a-InGaZnO (In:Ga:Zn = 3:2:1), In atom (neighbours O at 2.04, 2.07, 2.07 and 2.08 Å; nearest metal Ga at 3.34 Å; 4.24 Å from the defect) at an O vacancy holding one H (charge 0; as H on metal; the missing O was bonded to 3 In; nearest metals In at 2.0 Å, In at 2.3 Å, In at 2.5 Å, In at 3.0 Å and In at 3.5 Å); HSE06 on r2SCAN geometries (remark: a learned potential made the glass; it may ionize in a larger cell; this form is never the stable one in HSE06); net s spin on the atom (in its PAW sphere) 0.002 electrons; net p spin on the atom (in its PAW sphere) 0.000 electrons; net d spin on the atom (in its PAW sphere) 0.000 electrons
amorphous In-Zn mixed oxide with a molar In-to-Zn ratio of 1:3, Zn atom (with a share of the trapped electrons; neighbours O at 1.97, 1.97 and 2.07 Å; nearest metal Zn at 2.52 Å; 2.16 Å from the defect) at interstitial H (charge -1; as a hydroxyl; nearest metals Zn at 2.2 Å, Zn at 2.4 Å, Zn at 2.4 Å, Zn at 2.4 Å and Zn at 2.4 Å); LAK on r2SCAN geometries (remark: such values missed their lab check; a learned potential made the glass; it may ionize in a larger cell; metals trap two of the electrons, and in HSE06 such forms are almost never as stable as charge +1); quadrupole coupling C_Q of ⁶⁷Zn 28.0 MHz; field-gradient asymmetry η 0.16
CO adsorbed on silicon (100)-(2×1) with one OH and one H on every dimer, the OH groups lined up on the same side of the row, molecular adsorption, coverage 0.85 nm⁻²; r2SCAN+rVV10 (remark: at best metastable, as a reacted form is lower in r2SCAN+rVV10); deformation energy of the surface 0.04 eV; deformation energy of the adsorbate 0.00 eV; interaction energy of the deformed adsorbate and surface -0.25 eV; nonlocal dispersion term of the adsorption energy -0.09 eV; zero-point energy change on adsorption 0.03 eV; highest harmonic wavenumber of the adsorbate 2213 cm-1
Al(N(CH₃)₂)3Br* → Al(N(CH₃)₂)2Br* + N(CH₃)₂* on the Al-terminated Al₃Ti(110) surface; r2SCAN+rVV10//rev-vdW-DF2 (remark: the same calculation in rev-vdW-DF2 missed its lab check); activation barrier from the adsorbed reactant 0.48 eV
interstitial hydrogen near the interface between amorphous HfO₂ and monolayer MoS₂, 5.9 Å into the amorphous HfO2 from interface 2, bonded to 1 O at charge +1, bonded to 2 Hf at charge -1, Fermi level at the VBM of monolayer MoS2, against H2 molecules; HSE06+D3(BJ) (remark: one site in one model; not checked against measurements); formation energy (charge -1) 3.80 eV
AlTa₄C₃ MAX phase, r²SCAN geometry; GGA-PBEsol; product ρλ of resistivity and mean free path (constant mean free path, along a) 16.2 ×10⁻¹⁶ Ω m²; product ρλ of resistivity and mean free path (constant mean free path, along c) 23.2 ×10⁻¹⁶ Ω m²; product ρλ of resistivity and mean free path (constant mean free path, from the conductivity's mean over directions) 18.0 ×10⁻¹⁶ Ω m²
the first transition state in the aqueous cleavage of the Si-Ge bond of SiH(GeH3)2-GeH3 (a cluster model of SiGe) by HF2⁻, 3 further explicit waters, etchant at 1 mol/L, associative path; at this point: Si-F forms and 2 H transfers; ωB97M-V/SMD//B3LYP-D4; Si-Ge Wiberg bond order (bond to the leaving group) 0.98; intrinsic atomic orbital charge on the central Si 0.35 e; intrinsic atomic orbital charge on the leaving Ge 0.21 e; Si-F Wiberg bond order (forming bond) 0.17
InAs (F-43m) with Mg on 1.56% of the In sites (2.8×10²⁰ cm⁻³), periodic array of neutral dopants, at the undoped r2SCAN+rVV10 lattice, no spin-orbit coupling; r²SCAN (remark: not checked against measurements); shift of the valence band edge on doping (aligned at the host's cores) 0.016 eV; spectral weight kept by the valence band edge 99 %; share of the valence band edge on Mg 0.1 %; shift of the conduction band edge on doping (aligned at the host's cores) 0.051 eV; spectral weight kept by the conduction band edge 98 %; share of the conduction band edge on Mg 0.2 %
a-InGaZnO (In:Ga:Zn = 3:1:2), O atom (neighbours Ga at 1.86 Å (which has 4 O), Ga at 1.96 Å (4 O), In at 2.27 Å (5 O), In at 2.57 Å (6 O); 2.08 Å from the defect) at an O vacancy (charge 0; the missing O was bonded to 1 In, 2 Ga and 1 Zn; nearest metals In at 1.7 Å, Ga at 2.0 Å, Zn at 2.1 Å, Ga at 2.2 Å and In at 3.7 Å); r²SCAN (remark: such values missed their lab check; a learned potential made the glass; it may ionize in a larger cell); quadrupole coupling C_Q of ¹⁷O 5.09 MHz; field-gradient asymmetry η 0.15
alpha-Al₂O₃, Ba dopant on an Al site; r²SCAN; Bader charge of the Ba atom (defect charge -1) 1.43 e
gaseous Al(OEt), name: ethoxoaluminium; ωB97X-D3(BJ); Al-O distance 1.676 Å
wurtzite ZnS alloyed with Cd at 25% of the cation sites, σ = 0, monodomain, single SQS configuration, Zn₃₆Cd₁₂S₄₈; r²SCAN (remark: not checked against measurements); piezoelectric constant d33 3.3 pm/V; piezoelectric constant d31 -2.0 pm/V; piezoelectric constant d15 -5.5 pm/V; piezoelectric constant d33,f of a clamped film (along c) 1.95 pm/V
bare Ru(0001), tricarbonyl(1,3-cyclohexadiene)ruthenium adsorbed on a full inhibitor layer of acetylacetone (enol) (bound by Hacac → C5H7O2* + ½ H2; 2.5 per nm²), 1.57 nm² cell; transition-state theory on r2SCAN+rVV10 (remark: not checked against measurements; with estimated vibrations); Arrhenius activation energy of molecular desorption (250 °C) 0.68 eV; log10 of the prefactor of molecular desorption in s⁻¹ (250 °C) 18.1; log10 of the rate constant of molecular desorption in s⁻¹ (150 °C) 10.0; log10 of the rate constant of molecular desorption in s⁻¹ (250 °C) 11.5; log10 of the rate constant of molecular desorption in s⁻¹ (350 °C) 12.6
the gas-phase reaction Ge(NH2)(NMe2)3 → Ge(NH2)(NMe2)2 + NMe2; CCSD(T)//PBE0-D3(BJ) (remark: not checked against measurements); bond dissociation enthalpy at 298 K 318.2 kJ/mol
a-HfO₂-coated a-In₃GaZn₂O₈, N on O's site with added H (charge +3; spin moment 1 μB; 1.8 Å into the amorphous In3GaZn2O8 from the interface; nearest its centre are Zn at 1.1 Å, O at 1.5 Å and H at 1.9 Å) in a stack; PBEsol on HSE06 geometries (remark: atoms' shifts narrowly missed their lab check; one small model of the interface; includes a wider rearrangement of the stack; atoms move off their sites; a lower structure may be missing); initial-state O 1s binding-energy shift caused by the defect (one atom 3.0 Å from the defect's centre, the 2nd highest in value of 3 sorts there) 0.71 eV; initial-state O 1s binding-energy shift caused by the defect (one atom 3.0 Å from the defect's centre, the highest in value of 3 sorts there) 2.39 eV; initial-state Hf 4f binding-energy shift caused by the defect (one atom 3.1 Å from the defect's centre) 0.32 eV; initial-state In 3d binding-energy shift caused by the defect (one atom 3.2 Å from the defect's centre) 0.43 eV; initial-state O 1s binding-energy shift caused by the defect (one atom 3.6 Å from the defect's centre) 0.20 eV; initial-state O 1s binding-energy shift caused by the defect (one atom 3.7 Å from the defect's centre) 0.81 eV
SrTiO₃ perovskite, (110) film at -3% biaxial strain, space group Imm2, pseudocubic axes a ≤ b; r2SCAN+rVV10 (remark: this method missed its lab check; functionals disagree on whether it's polar; the cell is polar, so this may be a frozen ferroelectric's response; r2SCAN+rVV10 missed a lab check of how strain shifts anatase's soft mode; omits the quantum motion that keeps real SrTiO3 non-polar); soft-mode frequency along a 67 cm-1; soft-mode frequency along b 67 cm-1; soft-mode frequency along c 175 cm-1; soft-mode share of the ionic permittivity along a 0.67; soft-mode share of the ionic permittivity along b 0.67; soft-mode share of the ionic permittivity along c 0.44